{"compound": "Ra2BiF8", "space_group": "Imm2", "method": "r2SCAN shifted to the HSE06 gap", "a-axis refractive index at 589 nm": 1.84, "real part of the refractive index for E ∥ b at 589 nm": 1.97, "refractive index n in the crystallographic c direction at λ = 589 nm": 1.70}